Computed values

According to DFT (LDA), polar orthorhombic (Pca21) ZrO2 with Ta on 6.25% of the cation sites and N on 3.12% of the anion sites (stress-free, one quasi-random Zr30Ta2O62N2 cell, uniform polarization reversal with oxygen crossing the cation planes, through Pbcm) (remark: the same calculation in r2SCAN+rVV10 missed its lab check; real films switch at far lower fields) has an intrinsic coercive field for forward switching, from the steepest slope of the energy path of 15.0 MV/cm and an intrinsic Ec from the steepest slope of the path (backward) of 15.0 MV/cm.

According to DFT (LDA), polar o-Hf0.5Zr0.5O2 with 3.12% of the cations replaced by Sr and 1.56% of the O sites left vacant as compensation (-3% biaxially strained (001) film, disorder represented by a single Zr16Hf15SrO63 SQS, concerted polarization flip, polar and spacer layers exchanging roles) (remark: the same calculation in r2SCAN+rVV10 missed its lab check; real films switch at far lower fields) has an intrinsic coercive field for forward switching, from the steepest slope of the energy path of 10.5 MV/cm and an intrinsic Ec from the steepest slope of the path (backward) of 8.9 MV/cm.